Calculated properties

crystal & symmetry & system & method & result \\
\hline
WMoO6 & P21/m & +1% equibiaxial strain in (001) & PBE & longest Mo–neighbour distance in the first coordination sphere 1.912 Å; strain component in the direction normal to (001) -0.862 % \\
HfW3Mo2N6 & C2/m & -2.4% biaxial strain in the (001) plane & PBE & longest Mo–neighbour distance in the first coordination sphere 2.253 Å; strain component in the direction normal to (001) 1.313 % \\
HfMoO5 & Pm & -1.5% uniaxial strain parallel to [100] & PBE & longest Mo–neighbour distance in the first coordination sphere 2.159 Å; mean transverse normal strain 0.430 % \\
WMo3N4 & C2/m & -0.75% equibiaxial strain in (001) & PBE & longest Mo–neighbour distance in the first coordination sphere 2.200 Å; strain component in the direction normal to (001) 0.524 % \\
ZrMoS4 & P2/m & pressure: 8 GPa & rev-vdW-DF2 & longest Mo–neighbour distance in the first coordination sphere 2.423 Å; (V − V0)/V0 -11.51 % \\
WMoN2 & Pmma & +3% uniaxial strain parallel to [010] & r2SCAN & longest Mo–neighbour distance in the first coordination sphere 2.201 Å; mean transverse normal strain -0.730 % \\
WMo3Te8 & Pmm2 & -1% equibiaxial strain in (010) & rVV10 & longest Mo–neighbour distance in the first coordination sphere 2.761 Å; strain component in the direction normal to (010) 0.587 % \\
WMoSiN & Pmm2 & +3% uniaxial strain parallel to [010] & PBE & longest Mo–neighbour distance in the first coordination sphere 2.191 Å; mean transverse normal strain -0.782 % \\